Calculated properties

Calculations on the reaction O-AlCl2* + H2 → O-AlHCl* + HCl (co-reactant's ligand exchange; following O-H* + AlCl3 → O-AlCl2* + HCl; the grafted Al is bonded to one O and one OH of the surface) on hydroxylated α-cristobalite SiO₂(101) (single silanols, 4.9 OH/nm²) (1.63 nm² supercell) with r²SCAN+rVV10 yield a zero-point correction to the activation barrier (from the adsorbed state) of 0.06 eV, a zero-point correction to the transition-state energy (relative to the separated reactants) of 0.12 eV, a zero-point correction to the adsorption energy before reaction of 0.06 eV and a zero-point correction to the reaction energy (from the separated reactants to the separated products) of 0.07 eV.
Calculations on the acetylacetonate complex Ru(acac)3 adsorbed at the Al/Ru-terminated (110) face of RuAl (acac: acetylacetonate) with detailed balance with unit sticking on r²SCAN+rVV10//rev-vdW-DF2 (remark: the same calculation in rev-vdW-DF2 missed its lab check on binding energies; the slab's lower magnetic state isn't used) yield a log10 of the desorption rate constant in s⁻¹ (200 °C) of -24.6, a log10 of the desorption rate constant in s⁻¹ (300 °C) of -16.4 and a log10 of the desorption rate constant in s⁻¹ (400 °C) of -10.6.
Calculations on gaseous AsMe2(OtBu) (name: (tert-butoxy)dimethylarsine) with ωB97M-V without VV10//ωB97X-D3(BJ) (remark: not checked against measurements) yield a mean static electronic polarizability of 16.9 Å³.
With LAK on r²SCAN geometries, we obtain for an O atom (bonded to 1 In and 2 Ga; 3.09 Å from the defect) at interstitial H (charge -1; as a hydroxyl; nearest metals Ga at 2.6 Å, Ga at 2.7 Å, Ga at 2.8 Å, Ga at 2.9 Å and Ga at 3.0 Å) in amorphous In-Ga oxide (In:Ga = 1:5) (remark: such values missed their lab check; a learned potential made the glass; metals trap two of the electrons, and in HSE06 such forms are almost never as stable as charge +1; includes a lasting rearrangement of the glass) a quadrupole coupling C_Q of ¹⁷O of 5.30 MHz.
With DFT (r2SCAN), we obtain for vacancy-mediated migration of Cr in palladium silicide (Pd₂Si) (space group P6̄2m, no. 189) (substituting for Pd, as a complex with a vacant Pd site) (remark: this method missed its lab check) an activation energy of diffusion at a fixed vacancy concentration of 1.05 eV.
Calculations on an O atom (bonded to 3 In; 3.03 Å from the defect) at an O vacancy (charge 0; the missing O was bonded to 2 In and 2 Ga; nearest metals In at 2.0 Å, Ga at 2.0 Å, Ga at 2.4 Å, In at 2.9 Å and In at 3.4 Å) in amorphous indium gallium oxide with an atomic In:Ga ratio of 1:1 with HSE06 on r²SCAN geometries (remark: such values missed their lab check; a learned potential made the glass) yield a quadrupole coupling C_Q of ¹⁷O of 4.74 MHz.
Calculations on Pd on Ta's site in amorphous Ta50C25N25 (mean over sites) with PBEsol on r²SCAN geometries (remark: not checked against measurements; a learned potential made the glass; some hops end in hardly any well; sites were chosen for an easy hop of the host's atom) yield a barrier to hop into a neighbouring Ta vacancy of 0.22 eV.
With rev-vdW-DF2 on r²SCAN+rVV10 geometries, we obtain for a single Si atom interacting with a perfect free-standing graphene monolayer (remark: r2SCAN+rVV10 missed the one such barrier measured; bonds of the sheet break open; the atom probably desorbs more easily than it passes; assumes that the spin changes freely; partly strain, at r2SCAN+rVV10's lattice constant) a barrier to pass through the sheet from where it lands of 6.33 eV.
Calculations on a 3-atom Sb cluster supported on H-covered Ru(0001) (one full layer of H, all in fcc hollows) (lowest-energy structure found, unreacted with the surface) with RPBE (remark: the same calculation in r2SCAN+rVV10 missed its lab check) yield a binding energy per atom against free atoms (positive if bound) of 2.53 eV.
With LC-ωPBE-D3(BJ)/SMD//B3LYP-D4, we obtain for the aqueous cleavage of the Si-N bond of Si(CH3)(NH2)2-NHSiH3 (a cluster model of SiCN) by two HF (3 further explicit waters, etchant at 1 mol/L, its parts already together, associative path) (remark: this method missed its lab check) a Gibbs energy of the fourth intermediate relative to the separated reactants (adduct, 25 °C) of -55.7 kJ/mol, a Gibbs energy of the fifth transition state relative to the separated reactants (H transfer, 25 °C) of -44.2 kJ/mol, a Gibbs energy of the fifth intermediate relative to the separated reactants (adduct, 25 °C) of -43.4 kJ/mol, a Gibbs energy of the sixth transition state relative to the separated reactants (Si-N breaks, 25 °C) of -36.4 kJ/mol and a Gibbs energy of the product complex relative to the separated reactants (25 °C) of -103.9 kJ/mol.
Calculations on the reactant complex of the gas-phase protolysis TaH3Cp2 + CH3CH2OH → TaH2(CH3CH2O)Cp2 + H2 (spin-zero state) with ωB97X-D3(BJ) yield an entropy at 298 K and 1 bar relative to the separated reactants of -146.8 J/(mol K) and a total Hirshfeld charge on the first reactant's atoms of 0.04 e.
With r²SCAN-D4//ωB97X-D3(BJ), we obtain for the gas-phase formation of Al(CH₃S)(CH₃)₂ and CH₄ from Al(CH₃)₃ and CH₃SH by protonolysis (remark: the same calculation in ωB97M-V missed its lab check on activation energies) an activation enthalpy at 298 K (from separated reactants, singlet path) of -11.3 kJ/mol.
With r²SCAN+rVV10 on rescaled rev-vdW-DF2 geometries, we obtain for In in place of one Zr atom 4.3 Å below the Si-terminated ZrSi2(021) surface (axes c < a < b) (remark: the same calculation in rev-vdW-DF2 missed its lab check on pure metals) a substitution energy (In taken from gaseous InH3 minus 3/2 H2, Zr returned to solid Zr) of 3.16 eV.
With DFT (r2SCAN), we obtain for vacancy-mediated migration of Ta in purple plague (AuAl₂) (space group Fm3̄m, no. 225) (substituting for Al, as a complex with a vacant Al site) (remark: not checked against measurements; activation energies built on it missed their lab check) a migration barrier (in all three dimensions) of 1.58 eV and a top of the highest hop in which the guest moves (above the lowest guest-vacancy pair) of 1.58 eV.
With ωB97M-V with measured sublimation enthalpies and rev-vdW-DF2's formation energy of the solid, we obtain for the reaction Ni(EtCp)2(g) + SiH3Cl(g) → NiSi(s) + 2 cyclo[C(CHCH3)CHCHCHCH](g) + 2 H2(g) + HCl(g) (remark: this method missed its lab check) a reaction enthalpy at 298 K of 1.15 eV.
With r²SCAN-D4/SMD//B3LYP-D4, we obtain for the NH₃-assisted H₂O₂ oxidation of the Si-Si bond of the Si model cluster SiH₂F-SiH₃ in aqueous solution (3 extra explicit H2O, preassociated etchant at 1 mol/L, multistep oxidation) (remark: this method missed its lab check) a Gibbs energy of the reactant complex relative to the separated reactants (25 °C) of 19.0 kJ/mol, a Gibbs energy of the first transition state relative to the separated reactants (Si-O forms and 2 H transfers, 25 °C) of 16.1 kJ/mol, a Gibbs energy of the intermediate relative to the separated reactants (adduct, 25 °C) of -5.6 kJ/mol, a Gibbs energy of the second transition state relative to the separated reactants (Si-O forms, Si-Si breaks, O-O breaks and H transfer, 25 °C) of -8.2 kJ/mol and a Gibbs energy of the product complex relative to the separated reactants (25 °C) of -518.3 kJ/mol.
With harmonic transition-state theory on rev-vdW-DF2, we obtain for the reaction CH₂CHCH* + O* → CH₂CHC* + OH* on the Pt(111) surface (remark: this method missed its lab check on barriers) a log10 of the forward rate constant in s⁻¹ (200 °C, per site at unit coverages) of 0.3, a log10 of the forward rate constant in s⁻¹ (300 °C, per site at unit coverages) of 2.6, a log10 of the forward rate constant in s⁻¹ (400 °C, per site at unit coverages) of 4.3 and a log10 of the backward rate constant in s⁻¹ (300 °C, per site at unit coverages) of 1.6.
With r²SCAN ΔSCF on r²SCAN+rVV10 geometries, we obtain for a surface Ta atom (bonded to 3 N, and to 2 Cl of the adsorbate; level with the adsorbate-free surface's top heavy atom; one of 2 alike) beside reacted MoCl5 (split into Cl2Mo (on Ta) and 3 × Cl (on Ta)) on bare θ-TaN(0001), ending in Ta (surface coverage 1.12 nm⁻²) (remark: its lab check passed, but had no case like this; the surface is metastable, as it has a lower form; its calibration, in a metal, may not carry over; other products may be lower) a core-level Ta 4f7/2 binding energy (from the Fermi level, calibrated to one measured line) of 23.11 eV.
Calculations on an In atom (bonded to 6 O; 3.61 Å from the defect) at an O vacancy holding one H (charge +1; as H on metal; the missing O was bonded to 3 In and 1 Zn; nearest metals In at 2.1 Å, Zn at 2.4 Å, In at 2.6 Å, In at 2.7 Å and In at 3.0 Å) in amorphous indium zinc oxide with an atomic In:Zn ratio of 2:1 with DFT (r2SCAN) (remark: such values missed their lab check, which had only other elements; a learned potential made the glass; includes a lasting rearrangement of the glass) yield a quadrupole coupling C_Q of ¹¹⁵In of -182 MHz and a field-gradient asymmetry η of 0.21.
Calculations on gaseous Zr(NCO)(OMe)3 (name: (isocyanato)trimethoxozirconium) with G0W0@ωB97X-D3(BJ)//ωB97X-D3(BJ) (remark: not checked against measurements) yield a binding energy of occupied level 13 (counted from the highest, with levels of like energy grouped) of 30.2 eV, a binding energy of occupied level 14 (counted from the highest, with levels of like energy grouped) of 32.9 eV and a binding energy of occupied level 15 (counted from the highest, with levels of like energy grouped) of 37.7 eV.
With DFT (r2SCAN), we obtain for Ga_Sb–Hᵢ in cubic gallium antimonide (charge -1, Cs but nearly C3v symmetry, local vibrational mode: the 5th highest of 5) a harmonic wavenumber of 270 cm-1.
Calculations on the reaction SnH4(g) → SnH3* + H* (dissociative adsorption; SnH3 goes to the Sn atom and H to the Ge atom) at the two atoms of one dimer (bare Ge and bare Sn) on H-terminated Ge(001)-(2×1) except at the reaction site (2.56 nm² surface cell) with HSE06-D3(BJ)//r²SCAN+rVV10 with a ωB97M-V cluster correction (remark: not checked against measurements) yield an adsorption energy before reaction (negative if bound) of -0.60 eV.
Calculations on SiH₃SiH₂/Si-terminated NiSi₂(111) with an Ni precoverage of 15.6 nm⁻² (surface cell area 1.15 nm²) with rev-vdW-DF2 yield a net Bader charge on the adsorbate of 0.16 e, a work function change on adsorption of -0.29 eV and a highest harmonic wavenumber of the adsorbate of 2170 cm-1.
Calculations on the short-circuited TaC(111)/Pca2_1-Hf₀.₅Zr₀.₅O₂(001)/TaC(111) heterostructure with each electrode terminated by its Ta plane (8 cation planes thick, ordered alloy, rock-salt TaC strained to fit the film, abrupt single-domain model, polarization counted from cubic fluorite, polarized from bottom to top, with one O moved from the film's outermost layer into the electrode at the top interface, one per 79 Å², neutral cell, planes counted from the interface that the polarization points away from) with r²SCAN+rVV10 (remark: not checked against measurements; an electrode reconstructed; the defect may be spread over several sites) yield an out-of-plane polar cation-anion offset in cation plane 2 of 0.29 Å, an out-of-plane polar cation-anion offset in cation plane 3 of 0.30 Å, an out-of-plane polar cation-anion offset in cation plane 4 of 0.31 Å, an out-of-plane polar cation-anion offset in cation plane 5 of 0.31 Å, an out-of-plane polar cation-anion offset in cation plane 6 of 0.31 Å and an out-of-plane polar cation-anion offset in cation plane 7 of 0.30 Å.